According to PBEsol, Ba₃Ge₂Si₂ (Immm) (at 1.5 GPa) has a computed electronic band gap of 0.00 eV.

According to GFN1-xTB (tight binding), GeN₈PbSi₄ (I4̄) (+3% shear strain between [100] and [001]) has a computed electronic band gap of 2.17 eV.

At the PBEsol level, CuS₄W (P2/c) (at 2 GPa) shows an electronic DOS in a window of about ±0.4 eV centered on the Fermi energy of 0.515 states/eV per atom.

According to PET-OMat-S (machine-learned potential), Pd₂RuSi₅Ti (P3m1) (remark: without LO-TO splitting) has a highest phonon wavenumber at q = 0 (without LO–TO splitting) of 315 cm^-1.